rutile-type RuO2, (1 0 0) face, 4.5 Å slab / DFT-r2SCAN (remark: doubtful: it includes the strain energy of another functional's geometry) / E_surf: 1.75 J m⁻²
CaCuO2 [P4/mmm], neutral Cu vacancy, 32-atom cell / optB88-vdW / average DOS within approximately ±0.4 eV of the Fermi level: 0.161 states/eV per atom